tetragonal Al₂NiCo (P4/mmm, tetragonal) by HSE (remark: without LO-TO splitting) -> highest-frequency Γ mode without LO–TO splitting 361 cm-1
orthorhombic Al₂AgCuCo₄ (Cmmm, orthorhombic), (001) plane strained biaxially by +3% by PET-OMat-S (machine-learned potential) (remark: without LO-TO splitting) -> highest-frequency Γ mode without LO–TO splitting 339 cm-1
cubic CdBe₃Te₄ (P4̄3m, cubic), with the lattice vectors of Be₃ZnTe₄ by GFN1-xTB (tight binding) (remark: without LO-TO splitting) -> highest-frequency Γ mode without LO–TO splitting 652 cm-1
TiRu5 (Cmmm) by r²SCAN (remark: without LO-TO splitting) -> highest-frequency Γ mode without LO–TO splitting 249 cm-1
InAlP2 (P3m1) by GGA-PBEsol (remark: without LO-TO splitting) -> highest-frequency Γ mode without LO–TO splitting 410 cm-1
orthorhombic CuSi (Immm, orthorhombic) by HSEsol (remark: without LO-TO splitting) -> highest-frequency Γ mode without LO–TO splitting 437 cm-1
trigonal Th₂N₂Se (P3̄m1, trigonal), +1% [11̄00] uniaxial strain by r²SCAN (remark: without LO-TO splitting) -> highest-frequency Γ mode without LO–TO splitting 492 cm-1
hexagonal BeKAs (P6̄m2, hexagonal), with the lattice vectors of KBeP by HSE (remark: without LO-TO splitting) -> highest-frequency Γ mode without LO–TO splitting 645 cm-1
tetragonal B₃As₂Sb (I4̄m2, tetragonal) by GGA-PBEsol (remark: without LO-TO splitting) -> highest-frequency Γ mode without LO–TO splitting 687 cm-1
trigonal InVSbF₆ (P3, trigonal) by r2SCAN+rVV10 (remark: without LO-TO splitting) -> highest-frequency Γ mode without LO–TO splitting 459 cm-1
cubic ZrHf₃O (Pm3̄m, cubic) by HSE (remark: without LO-TO splitting) -> highest-frequency Γ mode without LO–TO splitting 428 cm-1
Sr2Au (Fm-3m) by SevenNet-0 (machine-learned potential) (remark: without LO-TO splitting) -> highest-frequency Γ mode without LO–TO splitting 106 cm-1
tetragonal Al₃GaIn₄As₈ (P4̄m2, tetragonal) by GGA-PBEsol (remark: without LO-TO splitting) -> highest-frequency Γ mode without LO–TO splitting 360 cm-1
monoclinic Sn₂Zn₂As₃Sb (C2, monoclinic), (001) plane strained biaxially by -1.6% by SG4 (remark: without LO-TO splitting) -> highest-frequency Γ mode without LO–TO splitting 243 cm-1
hexagonal LaCsTe₂ (P6₃/mmc, hexagonal) by r²SCAN (remark: without LO-TO splitting) -> highest-frequency Γ mode without LO–TO splitting 154 cm-1
trigonal Al₃PBiSb (P3m1, trigonal) by GGA-PBEsol (remark: without LO-TO splitting) -> highest-frequency Γ mode without LO–TO splitting 418 cm-1